Calculated properties

crystal	space group	system	theory	result
SnGe5	C2221	B substituting for Ge (site 2 of 4), 1 in 20	r2SCAN+SOC	electronic density of states near the Fermi level (within about 0.4 eV) 0.154 states/eV per atom
MnFe2Co3Ni6	P2/m	-	DFT (r2SCAN)	electronic density of states near the Fermi level (within about 0.4 eV) 0.686 states/eV per atom; spin polarization ratio near the Fermi energy -54.48 %; largest on-site spin moment 3.495 μB
Ba₂CaAu	R3m	Rb-for-Ba substitution (12-fold site), 12.5% Rb doping	HISS	electronic density of states near the Fermi level (within about 0.4 eV) 0.916 states/eV per atom
In₂GeGa₂Te₅	Cm	-	DFT (PBEsol)	electronic density of states near the Fermi level (within about 0.4 eV) 0.406 states/eV per atom